First-principles data

According to HSE06, orthorhombic Ca2CdSbBi in Cmc21 has a calculated bandgap of 0.43 eV.
At the r2SCAN level, W replacing Ti in cubic Ti3Cu in Pm-3m (1 of 24 replaced) shows an electronic density of states near the Fermi level (within about 0.4 eV) of 1.327 states/eV per atom.
According to vdW-DF-cx, C substituting for N (site 4 of 4) in Ga3AlN4 in R3m (1 in 16) (remark: doubtful: it includes the strain energy of another functional's geometry) has an energy of substitution of 4.49 eV.
According to PBEsol, monoclinic Mg2Ge2Sb3As in C2 has a V/N of 29.4 Å³/atom.
According to PBEsol, a neutral Rh-on-La antisite in LaRhGa in P4/nmm (24-atom cell) has an electronic density of states near the Fermi level (within about 0.4 eV) of 0.671 states/eV per atom.
At the HSE06 level, rhombohedral Ba2Pt6SiAs(11-20) surface in R-3m (10.0 Å thick layer) shows an electron work function of 4.25 eV.
At the r²SCAN+SOC level, Na replacing Zr (9-fold site) in orthorhombic Zr3Ga5 in Cmcm (1 of 12 replaced) shows an electronic density of states near the Fermi level (within about 0.4 eV) of 0.377 states/eV per atom.
According to r2SCAN, Pd replacing Ca in orthorhombic Ca2Al2O5 in Ima2 (1 of 8 replaced) has a net μ_spin per cell of 2 μB and a maximum atom-resolved spin moment of 1.303 μB.
According to BEEF-vdW, a neutral Cr vacancy in orthorhombic CaCr2B6 in Immm (27-atom supercell) has an electronic density of states near the Fermi level (within about 0.4 eV) of 0.357 states/eV per atom.
According to LDA, tetragonal NpCu2Ge2(100) surface in I4/mmm (6.0 Å thick layer) has an electronic density of states near the Fermi level (within about 0.2 eV) of 2.289 states/eV per atom, a DOS spin polarization near E_F of 78.68 % and a maximum atom-resolved spin moment of 3.865 μB.
At the DD-RSH-CAM level, cubic Sr2ZrMnO6 in Fm-3m (remark: not the ground state) shows a calculated bandgap of 3.84 eV.
At the r2SCAN level, a neutral N vacancy in rhombohedral Ga2Al2NP3 in R3m (32-atom supercell, referenced to the pure elements) shows a formation energy E_f of 2.56 eV.
At the r²SCAN+SOC level, hexagonal Li2IrSi3(10-10) surface in P63/mmc (8.6 Å thick layer) shows an electron work function of 3.91 eV.
According to WC, Ag replacing Au in tetragonal AuCu2 in I4/mmm (with 11.1% silver) (remark: doubtful) has an electronic density of states near the Fermi level (within about 0.4 eV) of 0.248 states/eV per atom.
According to rVV10, trigonal HfZr4Se7Te3 in P3m1 has a compression modulus of 32 GPa.
At the r2SCAN level, tetragonal La2Pt2Au in P4/mbm shows a lattice constant a of 7.830 Å and a length of lattice vector c of 3.904 Å.
At the rev-vdW-DF2 level, Bi replacing Al in B2 PdAl in Pm-3m (1 of 16 replaced) shows an electronic density of states near the Fermi level (within about 0.4 eV) of 0.329 states/eV per atom.
In the lab, bulk TiSi (Pnma) shows a band gap of 0 eV (metallic, no gap). According to PBEsol, orthorhombic TiSi(010) surface in Cmmm (6.2 Å thick layer) has a calculated bandgap of 0.00 eV.
At the HSE06 level, orthorhombic ScHfZr2(001) surface in Pnma (12.8 Å thick layer) shows an electronic density of states near the Fermi level (within about 0.2 eV) of 0.697 states/eV per atom.
At the r2SCAN level, P4N3Cl11 in R3 shows a lattice constant a of 10.82 Å and a length of lattice vector c of 14.51 Å.
At the PBEsol level, hexagonal SmPdZn(10-10) surface in P-62m (6.2 Å thick layer) shows a DOS spin polarization near E_F of 92.42 % and a maximum atom-resolved spin moment of 5.691 μB.
According to SCAN+rVV10, Ag substituting for Sn in A15 Nb3Sn in Pm-3n (1 in 8) has an electronic density of states near the Fermi level (within about 0.4 eV) of 1.089 states/eV per atom.
At the r²SCAN+SOC level, cubic K2NaIrH6(110) surface in Fm-3m (5.7 Å thick layer) shows a calculated smallest valence-to-conduction band gap at the same k-point of 2.222 eV.
According to r2SCAN, As replacing Si in tetragonal CaPdAlSi2 in I-4m2 (1 of 18 replaced) has an energy of substitution of -0.01 eV.